[HSE06] monoclinic zirconia in P21/c, monoclinic, technetium dopant on a zirconium site (Tc_Zr), charge -3, spin 1, about C1 symmetry, nucleus: Zr with 7 O at 2.13 to 2.30 Å and 1 Tc at 2.71 Å, 2.71 Å from the atom with the most spin (remark: hardly checked against measurements for such a metal; this charge is never the stable one; the ground state is unsure; the isotropic part lacks core polarization): b(⁹¹Zr) (axial hf coupling, A∥ = a + 2b) = 1.73 MHz
[r2SCAN on HSE06 geometries] HZO (HfZrO4) in Pc, monoclinic, vacancy-tantalum pair (Va_O–Ta_Hf), polar orthorhombic phase, Hf and Zr in alternate (001) planes, charge 0, spin 1/2, on the O site with 2 Hf and 2 Zr at a mean 2.19 Å, about C1 symmetry, nucleus: Zr with 6 O at 2.07 to 2.36 Å, 3.27 Å from the atom with the most spin (remark: hardly checked against measurements for such a metal; the isotropic part lacks core polarization; in a test radical the isotropic part was over 25% off the all-electron value): b(⁹¹Zr) (axial hf coupling, A∥ = a + 2b) = -2.58 MHz